Simulation summary

* rhombohedral La<sub>3</sub>BiO<sub>6</sub> (R-3), gap: own, wavelength: 532, height: 106: r2SCAN with the gap of HSE06, with independent particles max. principal RI (λ = 532 nm) 2.18
* monoclinic Cs<sub>4</sub>HfO<sub>4</sub> (P2<sub>1</sub>/c): r2SCAN with the gap of HSE06, with independent particles max. principal RI (λ = 532 nm) 1.81
* Zn3SeS2 (P3m1): r2SCAN with the gap of HSE06, with independent particles max. principal RI (λ = 532 nm) 2.51
* orthorhombic Mg<sub>2</sub>SiSe<sub>4</sub> (Pnma): r2SCAN with the gap of HSE06, with independent particles max. principal RI (λ = 532 nm) 2.58
* monoclinic Li<sub>4</sub>Sr<sub>3</sub>Si<sub>2</sub>N<sub>6</sub> (C2/m): r2SCAN with the gap of HSE06, with independent particles max. principal RI (λ = 532 nm) 2.27
* monoclinic Ca<sub>5</sub>Si<sub>2</sub>N<sub>6</sub> (C2/m): r2SCAN with the gap of HSE06, with independent particles max. principal RI (λ = 532 nm) 2.24